Computed values

Task: estimate the r²SCAN result for the (11-20) surface of PbSnTe2 in R-3m (6.7 Å film).
Answer: ⟨dNN⟩ 3.036 angstrom, distance between the top and bottom atomic planes of the slab 4.490 angstrom and min. internuclear distance 2.938 angstrom

Q: What does r²SCAN give for GaLaSe2 in Pm, no. 6?
A: The formation energy per atom is -1.60 eV/atom.